DFT results

Task: estimate the DFT-PBE result for orthorhombic K2CuSb [Cmcm] (-1% biaxial strain in the (001) plane).
Answer: hole mass (harmonic mean over directions) 1.286 m_e, energy relative to the unstrained cell 0.745 meV/atom and mean in-plane stress, positive in tension -0.324 GPa